First-principles data

formula; symmetry; system; method; calculated energy gap [eV]
BaPdO3; #186; -; DFT-LDA; 1.59
ordered ZnS0.8Te0.2 (100) surface; #82; film 17.4 angstroms in thickness; HSE06 hybrid DFT; 2.52
Ca2MgRh3; -; (10-10)-cut slab, ca. 10 Å thick, in the ordered crystal's own setting; HISS; 0.00
TiCr2O6; #162; -; DFT-LDA; 0.00